Calculated properties

Formula  Symmetry  System  Method  Remark  Result
Sn2CaGe2O9  #5  -  r2SCAN  doubtful  hole mass (harmonic mean over directions) 4.301 m_e
Y2ScAlO6  C2/m  S substituting for O (3-fold site), 1 in 36  HSE06  -  lattice constant a 9.425 Å; lattice constant b 5.392 Å; lattice constant c 5.396 Å; mean distance from the doped site to its 3 nearest neighbours 2.407 Å; change in volume per atom 2.419 %
Pd2NiAu  R-3m  (10-10) surface, 5.6 Å film  HSE06  -  computed band gap 0.0 eV
MgSr2Ba  #12  substitutional Ag impurity at the Mg site, 1-in-8 replacement  HSE06  doubtful: it includes the strain energy of another functional's geometry  substitution energy -0.2 eV
TaLuBa2O6  #225  substitutional Y impurity at the Ba site, 1-in-8 replacement  HSE06  -  computed widest gap near the Fermi level 4.968 eV; computed gap between filled and empty levels 0.000 eV
ZnPdRhY  #216  -  optB86b-vdW  -  density of states within about 0.2 eV of the Fermi level 0.527 states/eV per atom; mean Fermi velocity 4.316 10⁵ m/s
RaSr3S4  Cmmm  neutral Ra vacancy, 32-atom cell  r2SCAN+D4  -  net spin moment of the cell 1.973 μB; largest spin moment on one atom 0.252 μB
GeAs2  #12  -  PBEsol+D3(BJ)  doubtful: it includes the strain energy of another functional's geometry  energy of mixing from Ge and As in the R-3m structure -29.10 meV/atom
CoVS3  P21/m  (100) surface, 5.8 Å film  HSE06  -  density of states within about 0.2 eV of the Fermi level 0.447 states/eV per atom
Ta4B3Sn  #194  neutral Ta vacancy defect (6-fold site), supercell size: 48 atoms, reference: pure elements  TM  doubtful: it includes the strain energy of another functional's geometry  defect formation energy 7.9 eV
GaTl2LiF6  #164  -  HSE06  -  computed band gap 6.2 eV
W3TaSe7Te  #156  substitutional S impurity at the Te site, 1-in-4 replacement  HSEsol  -  density of states within about 0.4 eV of the Fermi level 0.155 states/eV per atom
LaCr6S8  R-3  Se substituting for S (3-fold site), 1 in 16  PBEsol  -  density of states within about 0.4 eV of the Fermi level 0.523 states/eV per atom
Cd2Hg5Te7  I-4m2  Tl substituting for Hg (site 1 of 3), 1 in 10  r2SCAN  -  lattice constant a 4.676 Å; lattice constant c 46.16 Å; mean distance from the doped site to its 4 nearest neighbours 3.012 Å; change in volume per atom 1.652 %
Al2CuIr  #225  neutral Cu-on-Al antisite, supercell size: 32 atoms, reference: pure elements  HSE06  doubtful: it includes the strain energy of another functional's geometry  defect formation energy 1.0 eV
(0 0 1)-oriented TaSc8 surface  #139  4.5 Å thin film  HSE06  -  work function 2.9 eV
CeNi2Al3  P6/mmm  Lu substituting for Ce, 1 in 6  PBEsol  -  density of states within about 0.4 eV of the Fermi level 1.309 states/eV per atom
Al2Ru4TaTi  #123  -  PBEsol  -  density of states within about 0.4 eV of the Fermi level 0.622 states/eV per atom
(1 1 0)-oriented Sn6AuNi surface  #12  9.9 Å thin film  LDA  -  density of states within about 0.2 eV of the Fermi level 0.508 states/eV per atom
(0 1 0)-oriented ZnCd2Te3 surface  #9  13.5 Å thin film  HSE06  -  electron affinity 3.6 eV
TaTi2Hf3N6  #12  -  PBEsol+DMFT  -  largest lasting moment of a d shell in the paramagnet 0.143 μB; largest instantaneous moment of a d shell 1.453 μB; mass enhancement of the quasiparticles 1.131
CaYSeS  R3m  neutral Y interstitial, 28-atom cell, from the pure elements  PBEsol  -  defect formation energy 5.1 eV
Pd4Au  Immm  (001) surface, 20.8 Å film  PBEsol  -  work function 5.0 eV
In3P2O8  I-43d  Si substituting for P, 1 in 8  r2SCAN  -  net spin moment of the cell 1 μB; largest spin moment on one atom 0.038 μB